Computed values

Q: What does the RPA on the spins' coupling (on r²SCAN+U's orbitals) give for cubic spinel CoFe2O4?
A: The lead of parallel spins by the RPA is -86 meV per magnetic atom and the coupling across one anion by the RPA is -10.7 meV.

Task: estimate the r²SCAN+rVV10 result for Se3Sn4Te (space group Pm, No. 6).
Answer: bulk modulus 29 GPa